- amorphous Al2O3 surface bearing 7.2 OH groups per nm², reaction O-H* + MoOF4 → O-MoOF3* + HF at a full inhibitor layer of aniline (bound by aniline + OH* → C6H6N* + H2O; 4.5 per nm²), less one molecule per cell,, 1.11 nm² cell, gas at 10 Pa: transition-state theory on optB88-vdW//r²SCAN+rVV10 (remark: not checked against measurements; a higher saddle may lie on the way; one patch of a glass that a learned potential made; other bonds change too; the slab has a lower form; with estimated vibrations) log10 of net reaction events per site per second at 250 °C, disregarding competing reactions -4.4, log10 of net reaction events per site per second at 400 °C, disregarding competing reactions -3.6, log10 of net reaction events per site per second at 550 °C, disregarding competing reactions -3.1
- amorphous Si3N4 with 4.3 NH2 and 4.3 NH per nm², reaction N-H* + Ru(EtCp)2 → N-Ru(EtCp)* + EtCpH (Ru(EtCp)2 = bis(ethylcyclopentadienyl)ruthenium) at a full inhibitor layer of methanesulfonic acid (bound by MeSO3H + NH2* → CH3SO3* + NH3; 3.4 per nm²), 1.16 nm² cell, gas at 10 Pa: transition-state theory on HSE06-D3(BJ)//r²SCAN+rVV10 (remark: not checked against measurements; a higher saddle may lie on the way; its edge-sharing tetrahedra may be unusually reactive; one patch of a glass that a learned potential made; the slab has a lower form; with estimated vibrations) log10 of net reaction events per site per second at 150 °C, disregarding competing reactions -45.2, log10 of net reaction events per site per second at 250 °C, disregarding competing reactions -36.9, log10 of net reaction events per site per second at 350 °C, disregarding competing reactions -31.2
- methylated amorphous SiO2 (a model of SiOCH), with 2.8 Si-CH3 and 1.4 OH per nm², reaction O-H* + HfCp(OMe)3 → O-Hf(OMe)3* + CpH (HfCp(OMe)3 = (cyclopentadienyl)trimethoxohafnium), 1.45 nm² cell, gas at 10 Pa: transition-state theory on optB88-vdW//r²SCAN+rVV10 (remark: r2SCAN+rVV10 missed its lab check on sticking probabilities; one patch of a glass that a learned potential made; the slab may have a lower form; with estimated vibrations) log10 of net reaction events per site per second at 150 °C, disregarding competing reactions -0.4, log10 of net reaction events per site per second at 250 °C, disregarding competing reactions -1.2, log10 of net reaction events per site per second at 350 °C, disregarding competing reactions -1.7, log10 of net reaction events per site per second at 450 °C, disregarding competing reactions -2.1
- amorphous HfO2 surface bearing 6.7 OH groups per nm², reaction O-H* + Hf(MeCp)2Me(OMe) → O-Hf(MeCp)2Me* + MeOH (Hf(MeCp)2Me(OMe) = methoxo(methyl)bis(methylcyclopentadienyl)hafnium) at a full inhibitor layer of butylphosphonic acid (bound by BuPO3H2 + OH* → PC4H10O3* + H2O; 3.3 per nm²), less one molecule per cell,, 1.19 nm² cell, gas at 10 Pa: transition-state theory on rev-vdW-DF2//r²SCAN+rVV10 (remark: not checked against measurements; a product has no bond to the surface, and might desorb; from a constrained structure, not a true saddle; one patch of a glass that a learned potential made; with estimated vibrations) log10 of net reaction events per site per second at 150 °C, disregarding competing reactions -4.2, log10 of net reaction events per site per second at 250 °C, disregarding competing reactions -4.1, log10 of net reaction events per site per second at 350 °C, disregarding competing reactions -4.1